Simulation summary

Formula, Space group, Case, Theory, Remark, Result
orthorhombic InAl5P6 (indium aluminum phosphide), "C222, orthorhombic", -1.5% biaxial strain in the (001) plane, r²SCAN, -, maximum distance from P to its first-shell neighbors 2.513 angstrom; (001) out-of-plane strain 1.478 %
In3Ga2P2As3, Imm2, -, HSE06, -, maximum distance from P to its first-shell neighbors 2.557 angstrom
monoclinic Ag3P11 (silver phosphide), "Cm, monoclinic", -2% biaxial strain in the (100) plane, r²SCAN, doubtful: the result may have an error that comes from the set-up or the analysis, maximum distance from P to its first-shell neighbors 2.542 angstrom
triclinic Mn1 Na1 O5 P1, "P-1, triclinic", -, r²SCAN, -, maximum distance from P to its first-shell neighbors 1.544 angstrom
Ga4Al3P2As5, Imm2, at 2 GPa, HSE06, -, maximum distance from P to its first-shell neighbors 2.375 angstrom; ΔV/V_0 -2.331 %
BaSeP2O8, C2/m, -4.5% biaxial strain in the (001) plane, HSE06, -, maximum distance from P to its first-shell neighbors 1.540 angstrom; (001) out-of-plane strain 3.070 %
triclinic scandium thiophosphate, "P-1, triclinic", -0.75% biaxial strain in the (001) plane, r2SCAN+D3(BJ), -, maximum distance from P to its first-shell neighbors 2.051 angstrom; (001) out-of-plane strain 0.538 %
CoRh3Bi4P4, P1, -, r²SCAN, -, maximum distance from P to its first-shell neighbors 2.363 angstrom
orthorhombic Al1 In3 P2 Sb2, "Amm2, orthorhombic", -2% uniaxial strain along [100], r²SCAN, -, maximum distance from P to its first-shell neighbors 2.607 angstrom; ⟨ε_⊥⟩ 0.526 %
Ga5PAs4, Imm2, -, r²SCAN, -, maximum distance from P to its first-shell neighbors 2.393 angstrom
orthorhombic ordered YP0.2As0.8, "Immm, orthorhombic", +1.6% biaxial strain in the (001) plane, r²SCAN, -, maximum distance from P to its first-shell neighbors 2.945 angstrom; (001) out-of-plane strain -0.901 %
orthorhombic B1 In3 P4, "Imm2, orthorhombic", +1.2% biaxial strain in the (001) plane, r²SCAN, -, maximum distance from P to its first-shell neighbors 2.590 angstrom; (001) out-of-plane strain -1.135 %
CrRuP, Pnma, at 5 GPa, r²SCAN, -, maximum distance from P to its first-shell neighbors 2.645 angstrom; ΔV/V_0 -2.508 %
monoclinic As1 Na6 P1 S8, "Pm, monoclinic", +2% uniaxial strain along [001], r²SCAN, -, maximum distance from P to its first-shell neighbors 2.049 angstrom; ⟨ε_⊥⟩ -0.796 %
orthorhombic Al3 Ga1 P2 Sb2, "Amm2, orthorhombic", -1% uniaxial strain along [001], HSE06, -, maximum distance from P to its first-shell neighbors 2.435 angstrom; ⟨ε_⊥⟩ 0.319 %
triclinic Ba1 P10 Si7, "P1, triclinic", -1.6% biaxial strain in the (001) plane, HSE06, -, maximum distance from P to its first-shell neighbors 2.297 angstrom; (001) out-of-plane strain 0.797 %
triclinic Al1 As1 Ga3 P2 Sb1, "P1, triclinic", -, HSE06, -, maximum distance from P to its first-shell neighbors 2.436 angstrom
β-Li3PO4, Pmn21, -2% uniaxial strain along [100], PBEsol, -, maximum distance from P to its first-shell neighbors 1.555 angstrom; ⟨ε_⊥⟩ 0.583 %
monoclinic Ca5P8 (calcium phosphide), "C2/m, monoclinic", +1% biaxial strain in the (001) plane, HSE06, -, maximum distance from P to its first-shell neighbors 2.288 angstrom; (001) out-of-plane strain -0.512 %
orthorhombic As1 Ge2 La4 Ni4 P1, "Imm2, orthorhombic", +2.4% uniaxial strain along [010], r²SCAN, -, maximum distance from P to its first-shell neighbors 2.314 angstrom; ⟨ε_⊥⟩ -0.610 %
C16H24B2P2, P-1, -, r2SCAN+D3(BJ), -, maximum distance from P to its first-shell neighbors 1.899 angstrom
orthorhombic C2 Cl4 N3 P1, "Cmcm, orthorhombic", -0.5% biaxial strain in the (001) plane, HSE06+D3, -, maximum distance from P to its first-shell neighbors 1.608 angstrom
monoclinic C12H28NiP2Se4, "P21/c, monoclinic", at 1.5 GPa, r2SCAN+rVV10, -, maximum distance from P to its first-shell neighbors 1.830 angstrom; ΔV/V_0 -9.694 %
orthorhombic As1 B7 N3 P3, "Imm2, orthorhombic", at 8 GPa, HSE06, -, maximum distance from P to its first-shell neighbors 1.883 angstrom; ΔV/V_0 -3.253 %